Calculated properties

Calculations on W2TiMoTe8 (P3m1) (under uniaxial strain of +1.6% in the [1-100] direction, other dimensions fixed) with LDA yield a density of states within about 0.4 eV of the Fermi level of 0.279 states/eV per atom.
Calculations on Al3B5N5As3 (P3m1) with r2SCAN+rVV10 yield a density of states within about 0.4 eV of the Fermi level of 0.272 states/eV per atom.
With HSE, we obtain for FeCo3Ni3 (P6_3/m) (ε_biax = -2.4% in the (0001) plane) a density of states within about 0.4 eV of the Fermi level of 0.327 states/eV per atom, a spin polarisation near the Fermi level of -37.07 % and a largest spin moment on one atom of 3.194 μB.
Calculations on NpB12 (Fm-3m) with HSE yield a density of states within about 0.4 eV of the Fermi level of 0.096 states/eV per atom, a spin polarisation near the Fermi level of -9.23 % and a largest spin moment on one atom of 2.953 μB.